Calculated properties

Crystal; Space group; Case; Theory; Average outward relaxation of the first-neighbor shell around the defect [angstrom]; Maximum host-atom displacement Δr_max [angstrom]
MnIrPtGa; I-4m2; neutral Pt-on-Ga antisite, 32-atom cell; r2SCAN; 0.015; 0.099